{"formula": "tetragonal Ga₆P₅As", "sg": "P4̄m2, #115", "xc": "PET-OMAD-S (machine-learned potential)", "energy of formation [eV/atom]": -0.4}
{"formula": "rhombohedral TiNbC₂", "sg": "R3m, #160", "case": "using the TiCrC₂ cell parameters", "xc": "DFT-r2SCAN", "calculated band gap [eV]": 0.0}
{"formula": "monoclinic Sn₃Te₂I₂", "sg": "C2/m, #12", "xc": "DFT-HSE06", "density [g/cm³]": 5.259, "mean distance to the nearest neighbour [Å]": 3.042, "lattice constant a [Å]": 14.92, "lattice constant b [Å]": 4.532, "lattice constant c [Å]": 8.208, "β of the conventional cell [°]": 100.2}
{"formula": "rhombohedral TlSiP", "sg": "R3m, #160", "xc": "MACE-MPA-0 (machine-learned potential)", "lowest optical phonon at the zone centre (negative if imaginary) [cm⁻¹]": 29.53}
{"formula": "MgLa2VO6", "sg": "R-3", "xc": "HSE06+BSE", "remark": "doubtful", "binding energy of the lowest direct exciton [eV]": 1.792, "energy of the lowest bright exciton [eV]": 2.533}
{"formula": "orthorhombic B₃N₂P", "sg": "Imm2, #44", "case": "(100) in-plane biaxial strain of +3.6%", "xc": "DFT-PBEsol", "energy relative to the unstrained cell [meV/atom]": 42.31, "mean in-plane stress, positive in tension [GPa]": 23.18}
{"formula": "tetragonal YSi₂NbO₈", "sg": "I4̄m2, #119", "xc": "DFT-r2SCAN", "elastic constant C13 [GPa]": 137.3, "elastic constant C33 [GPa]": 484.7, "elastic constant C44 [GPa]": 95.34, "Poisson's ratio (Hill average)": 0.298, "longitudinal speed of sound in a polycrystal [km/s]": 8.688, "transverse speed of sound in a polycrystal [km/s]": 4.658}
{"formula": "cubic LiFe₂Si", "sg": "Fm3̄m, #225", "xc": "MACE-MPA-0 (machine-learned potential)", "shear modulus (Hill average) [GPa]": 55.27, "Young's modulus (Hill average) [GPa]": 145.2, "elastic constant C11 [GPa]": 165.0, "elastic constant C12 [GPa]": 112.2, "elastic constant C44 [GPa]": 90.19, "Poisson's ratio (Hill average)": 0.314}
{"formula": "triclinic KCaI₂Br", "sg": "P1, #1", "xc": "DFT-r2SCAN", "energy of formation [eV/atom]": -2.0}
{"formula": "rhombohedral InGa₃Al₄Sb₈", "sg": "R3m, #160", "xc": "DFT (LDA)", "remark": "doubtful: the gap is so narrow that the bands may be inverted", "mean electron mass [m_e]": 0.04}
{"formula": "monoclinic K₄H₄TeSSe₂", "sg": "Cm, #8", "xc": "DFT-PBEsol", "static permittivity": 7}
{"formula": "monoclinic K₂Mg₂SbP", "sg": "P2₁/m, #11", "case": "SL with (m, n) = (2, 2)", "xc": "DFT-PBEsol", "energy of formation [eV/atom]": -0.6}
{"formula": "orthorhombic Sr₃MgO₄", "sg": "Cmmm, #65", "xc": "DFT-HSE06", "calculated band gap [eV]": 4.8}
{"formula": "monoclinic CsTlTeSe₄", "sg": "Cm, #8", "xc": "MACE-MPA-0 (machine-learned potential)", "energy of formation [eV/atom]": -0.4}
{"formula": "tetragonal Sr₂Ir₂AlSi", "sg": "P4mm, #99", "case": "biaxially strained by -4.5% in the (001) plane, cell otherwise fixed", "xc": "HSE12", "density of states within about 0.2 eV of the Fermi level [states/eV per atom]": 0.461}
{"formula": "cubic Ba₃La", "sg": "Fm3̄m, #225", "xc": "WC", "energy of formation [eV/atom]": 0.1}